Computed values

diamond cubic Si (space group Fd-3m), Y on Si's site, charge -1, Y relaxed off the site by r2SCAN -> interatomic distance from Y to each of its 3 nearest Si among the neighbours of Y and of its original site 2.79 Å, interatomic distance between Y and the 4th nearest of the silicon atoms neighboring it or its starting position 2.88 Å